DFT results

Crystal & System & Method & Remark & Result \\
\hline
reaction CH2C(O)CHC(C)O* + O* → CH2C(O)CC(C)O* + OH* on the Mo(321) surface & - & harmonic transition-state theory on RPBE//rev-vdW-DF2 & - & log₁₀(k_1/s⁻¹), forward step, per site with θ = 1 for each adsorbed reactant, T = 200 °C -4.2; log₁₀(k_1/s⁻¹), forward step, per site with θ = 1 for each adsorbed reactant, T = 300 °C -1.1; log₁₀(k_1/s⁻¹), forward step, per site with θ = 1 for each adsorbed reactant, T = 400 °C 1.0; log10 of the reverse rate constant in s⁻¹ at 300 °C, per site at unit coverages 5.1 \\
clean W(110) surface & reaction [C2H5O]* + HfCl4 → Cl* + [C2H5O]HfCl3 at a full inhibitor layer of ethanol (bound by EtOH → C2H5O* + ½ H2; 6.7 per nm²), less one molecule per cell,, 1.48 nm² periodic slab model & r2SCAN+rVV10 & not checked against measurements; the reference layer relaxed to a lower form; the separated products may be too high & ΔE_r for non-interacting reactants going to non-interacting products -0.55 eV \\